First-principles data

- single Ir impurity atom in fluorosilicate glass (FSG) (SiOF) with 7% F, net charge +3, mean of per-cell minimum-energy sites: DFT (r2SCAN) (remark: this method missed its lab check; the glass is a bond-switching model) distance between Ir and the closest atom 2.05 angstrom
- interstitial Ir atom in amorphous hydrogenated silicon nitride, a-SiN:H, containing 20 at.% H, net charge 0, mean of per-cell minimum-energy sites: DFT (r2SCAN) (remark: this method missed its lab check; the glass is a bond-switching model) distance between Ir and the closest atom 1.59 angstrom
- interstitial metal atom, Ir, in organosilicate low-k dielectric (SiCOH) with [CH3]/[Si] = 2/3, net charge 0, mean of per-cell minimum-energy sites: DFT (r2SCAN) (remark: this method missed its lab check; the glass is a bond-switching model) distance between Ir and the closest atom 1.79 angstrom
- Ru (P63/mmc), Ir on Ru's site at the prismatic ⟨a⟩ edge dislocation, Burgers vector 1/3⟨11-20⟩, line along [0001], glide plane (1-100), one defect per 8.5 Å of line: DFT (PBEsol) Ir nearest-neighbour distance in bulk 2.64 angstrom, Lowdin charge of Ir, bulk 0.27 e